crystal, symmetry, theory, "smallest vertical gap relative to the band gap E_g, both from DD-r2SCANH [eV]"
monoclinic CaC4O4, C2/m, DD-r²SCANH, 0.07
CsNaO, P21/c, DD-r²SCANH with spin-orbit coupling, 0.00